{"compound": "orthorhombic In₂PdPt₂Zr₃Mg", "space_group": "Amm2", "method": "SevenNet-0 (machine-learned potential)", "B0 [GPa]": 119}
{"compound": "tetragonal Ga₄Zn₂ZrHf", "space_group": "I4/mmm", "method": "PBEsol", "B0 [GPa]": 117}